DFT results

[HSE06] CaMg5Y4 in P4/mmm, (110) surface, 10.7 Å film: density of states within about 0.2 eV of the Fermi level = 0.846 states/eV per atom
[HSEsol] Nb2Co3Al in P63/mmc, (10-10) surface, 8.4 Å film: density of states within about 0.2 eV of the Fermi level = 0.620 states/eV per atom
[r2SCAN] ScNiSn(110) surface in F-43m, no. 216, 10.8-Å-thick slab: density of states within about 0.2 eV of the Fermi level = 0.642 states/eV per atom
[HSEsol] Pd₂Bi(10-10) surface in P-62m, no. 189, 6.7-Å-thick slab: density of states within about 0.2 eV of the Fermi level = 0.414 states/eV per atom
[TASK] HfZr₅Ru₄(110) surface in P4/mmm, no. 123, 6.9-Å-thick slab: density of states within about 0.2 eV of the Fermi level = 0.762 states/eV per atom
[r2SCAN] Sc₅Pt₄Sn in P4/mmm, no. 123: density of states within about 0.2 eV of the Fermi level = 0.565 states/eV per atom
[HSE06] Ti4AlGeN2 in P-6m2, (11-20) surface, 7.4 Å film: density of states within about 0.2 eV of the Fermi level = 0.373 states/eV per atom
[PBEsol] Sr2Pd2Bi3 in C2/m: density of states within about 0.2 eV of the Fermi level = 0.514 states/eV per atom, shear modulus (Hill average) = 18.28 GPa, Young's modulus (Hill average) = 49.37 GPa, Poisson's ratio (Hill average) = 0.351, longitudinal speed of sound in a polycrystal = 2.975 km/s, transverse speed of sound in a polycrystal = 1.427 km/s
[PBEsol] Ti₃Ni₃GeSi₂ in P-62m, no. 189: density of states within about 0.2 eV of the Fermi level = 0.627 states/eV per atom, shear modulus (Hill average) = 96.51 GPa, Young's modulus (Hill average) = 246.1 GPa, elastic constant C11 = 287.2 GPa, elastic constant C12 = 120.8 GPa, elastic constant C13 = 135.2 GPa
[HSE03] Ba₂ZnIn, slab model of the (110) surface, around 14 angstroms thick, outermost barium swapped out for strontium: density of states within about 0.2 eV of the Fermi level = 0.766 states/eV per atom
[HSE06] Sc₆IrAg₅(010) surface in Cmmm, no. 65, 21.4-Å-thick slab: density of states within about 0.2 eV of the Fermi level = 0.563 states/eV per atom
[r2SCAN] V₂Ni₃(001) surface in Cmcm, no. 63, 4.1-Å-thick slab: density of states within about 0.2 eV of the Fermi level = 0.960 states/eV per atom, spin polarisation near the Fermi level = 19.09 %, largest spin moment on one atom = 1.043 μB
[r2SCAN] ScPd₂Sn in P6₃/mmc, no. 194: density of states within about 0.2 eV of the Fermi level = 0.466 states/eV per atom
[HSE06] NiCuAl₂ in Fm-3m, no. 225: density of states within about 0.2 eV of the Fermi level = 0.176 states/eV per atom, mean Fermi velocity = 13.31 10⁵ m/s
[HISS] Au₃CuIn(001) surface in P2₁/c, no. 14, 16.6-Å-thick slab (remark: doubtful): density of states within about 0.2 eV of the Fermi level = 0.214 states/eV per atom
[PBEsol] Ti₂Ni₂Al(100) surface in P4/mbm, no. 127, 6.7-Å-thick slab: density of states within about 0.2 eV of the Fermi level = 1.073 states/eV per atom
[r²SCAN+SOC] Ba5Mg4In4 in C2/m, (101) surface, 4.7 Å film: density of states within about 0.2 eV of the Fermi level = 0.880 states/eV per atom
[TM] VSn₂Se₆ in R-3, no. 148, two-dimensional (2D) nanosheet, 2-layer stack (remark: not the ground state; doubtful): density of states within about 0.2 eV of the Fermi level = 0.279 states/eV per atom
[rMS-RPBEl] Sc₂Rh₃Ga(10-10) surface in P-3m1, no. 164, 11.4-Å-thick slab: density of states within about 0.2 eV of the Fermi level = 0.444 states/eV per atom
[HISS] Hf2Ru in P4/mmm, (110) surface, 9.1 Å film: density of states within about 0.2 eV of the Fermi level = 0.532 states/eV per atom
[HSE06] Ir3RhIn4 in I4/mmm: density of states within about 0.2 eV of the Fermi level = 0.351 states/eV per atom
[PBEsol] Pd4Au5 in I4/mmm, (100) surface, 8.5 Å film: density of states within about 0.2 eV of the Fermi level = 0.931 states/eV per atom
[PBEsol] Pd₄Sn(100) surface in Fdd2, no. 43, 7.2-Å-thick slab (remark: doubtful: the cells may differ in a second way, such as a distortion that only some of them made, so their differences needn't come from the stated change): density of states within about 0.2 eV of the Fermi level = 0.496 states/eV per atom
[PBEsol] IrCo₂(001) surface in C2/m, no. 12, 17.5-Å-thick slab: density of states within about 0.2 eV of the Fermi level = 1.346 states/eV per atom, spin polarisation near the Fermi level = -2.35 %, largest spin moment on one atom = 1.767 μB